4H-SiC (space group P63mc), Ge on Si's site next to interstitial H, on the quasi-cubic site of Si, net spin 0 μB at charge +1 and 1 μB at charge 0, in a metastable form at charge +1 by r²SCAN (remark: a lower electronic state was found; one charge is never the lowest (negative U); one vibration describes it poorly; such barriers missed their lab check, and real ones can be far lower) → classical hole-capture energy barrier from the crossing of the configuration-coordinate curves, initial charge 0 0.13 eV